| Compound | Symmetry | Case | lab value | Theory | Remark | Result |
|---|---|---|---|---|---|---|
| NaCaLaCl6 | P312 | - | - | PBEsol | - | directionally averaged hole effective mass (harmonic mean) 1.477 m_0 |
| hcp silver | P63/mmc | - | - | MACE-MPA-0 (machine-learned potential) | without LO-TO splitting | highest-frequency Γ mode without LO–TO splitting 146 cm⁻¹ |
| Mn3Pt | Pm-3m | - | - | PBEsol | not the ground state | atomic volume 11.6 Å3/atom |
| NbWAsP3 | Cm | - | - | PET-OMAD-S (machine-learned potential) | - | Hill shear modulus 98.95 GPa; E_VRH 246.6 GPa; VRH Poisson's ratio 0.246; isotropic aggregate VP 6.094 km/s; vt (polycrystal) 3.537 km/s; ΘD (elastic) 468.1 K |
| SiCO4 | Cmmm | - | - | LDA | - | electron effective mass m* 0.54 m_0 |
| B3 aluminum antimonide | - | (111)-plane biaxial strain: +3% | unstrained AlSb (F-43m): density = 4.26 g/cm³ (300 K); unstrained AlSb (zincblende, F-43m): a = 6.14 Å (298 K) | PBEsol | - | a-axis lattice constant 6.260 angstrom; D_calc 4.033 g/cm^3; nearest-neighbor distance averaged over all atoms 2.676 angstrom; min. Sb–1NN distance 2.676 angstrom; longest Sb bond length in the first coordination shell 2.723 angstrom; out-of-plane strain ε⊥ for the (111) orientation -1.619 % |
| TaSSe | P-6m2 | - | - | LDA | - | density of states within about 0.2 eV of the Fermi energy 0.772 states/eV per atom |
| TaWTe4 | - | ultrathin sheet | - | r2SCAN+rVV10 | - | density of states within about 0.2 eV of the Fermi energy 0.594 states/eV per atom |
| Sn2SeTe | - | sheet | - | rev-vdW-DF2 | - | nearest-neighbor distance averaged over all atoms 2.864 angstrom; thickness between the outermost atoms 9.204 angstrom; a-axis lattice constant 4.374 angstrom; b-axis length 4.501 angstrom; average Sn-site bond length (first coordination sphere) 2.889 angstrom |
| CuPt-ordered InGaAs2 | R3m | - | - | LDA | - | Hill shear modulus 33.51 GPa; E_VRH 85.66 GPa; c11 112.8 GPa; c12 41.62 GPa; c13 35.82 GPa; c33 127.6 GPa |
| TaNbSe2Te2 | P3m1 | - | - | rev-vdW-DF2 | - | calculated bandgap energy 0.00 eV |
| K2TaNbO6 | P4/mmm | - | KTa0.5Nb0.5O3 (alloy): band gap = 3.6 eV | r2SCAN+D3(BJ)-ATM | - | calculated bandgap energy 2.01 eV |
| tetragonal hafnia | - | uniaxially strained by +1% along [001] | unstrained HfO2 (monoclinic, P21/c): band gap = 5.7 eV | PBEsol | - | calculated bandgap energy 4.65 eV |
| Co2AgAl | P-6m2 | - | - | PBE | - | atomic volume 13.4 Å3/atom |
| AgCd2FeTe4 | Cm | (001)-plane biaxial strain: +3% | - | SevenNet-l3i5 (machine-learned potential) | - | E_strained − E_unstrained 7.097 meV per atom; average of the two in-plane principal stresses (tension taken as positive) 1.150 GPa |
| CrSO6 | P4mm | - | - | PET-OMAD-S (machine-learned potential) | - | atomic volume 13.2 Å3/atom |
| tantalum nitride | P63/mmc | - | TaN (phase not stated): bulk modulus = 288 GPa | PBEsol | - | bulk modulus B0 354 GPa |
| RbKHgO2 | I4mm | -1.2% uniaxial strain along [001] | - | PBE | - | calculated bandgap energy 2.08 eV |
| Sc3NiSi3 | C2/m | (001)-plane biaxial strain: -4.5% | - | PBEsol | - | longest Ni bond length in the first coordination shell 2.415 angstrom; out-of-plane strain ε⊥ for the (001) orientation 3.368 % |
| ReVS2Se2 | P-6m2 | - | - | PBE+D3(BJ) | - | enthalpy of formation -0.54 eV atom⁻¹ |
| Sr2TiSnO6 | P4/mmm | +4.5% shear deformation between [110] and [001] | - | PET-OMat-S (machine-learned potential) | - | E_strained − E_unstrained 7.495 meV per atom; shear stress σs 4.090 GPa |
| La2YAlO6 | P4/mmm | - | - | PBEsol | doubtful | directionally averaged hole effective mass (harmonic mean) 0.666 m_0 |
| Sc2InN3 | C2/m | +1.8% shear deformation between [010] and [001] | - | HSE06 | - | calculated direct gap Eg,dir 2.932 eV |
| GeCdZn2O4 | Pm | - | - | optB88-vdW | - | atomic volume 13.2 Å3/atom |